TiTa2W2B4C3 in P-6m2, (10-11) surface by r2SCAN -> E$_{surf}$ 3.69 J/m2
hexagonal LiBeBi(0001) surface in No. 186 by r²SCAN+rVV10 -> E$_{surf}$ 0.60 J/m2
rhombohedral ZnAl$_2$S$_4$(01$\bar{1}$5) surface in No. 155 by r2SCAN -> E$_{surf}$ 0.31 J/m2
Co7Ni in Fm-3m, (211) surface by r2SCAN -> E$_{surf}$ 2.63 J/m2